First-principles data

band alignment (HSE06, as a correction to r2SCAN+rVV10) predicts that a (100)-oriented Cu<sub>2</sub>Al<sub>2</sub>SeS<sub>3</sub> surface [Pm] (against: TiO2) has a HSE06 conduction band offset relative to rutile TiO<sub>2</sub> of 1.87 eV, a hole barrier Φ<sub>h</sub> from rutile TiO<sub>2</sub> at the HSE06 level of -2.86 eV and a HSE06 minimum band offset relative to rutile TiO<sub>2</sub> of -2.86 eV.